OsPS (P21/c)
functional: r2SCAN meta-GGA
formation energy per atom: -0.57 eV per atom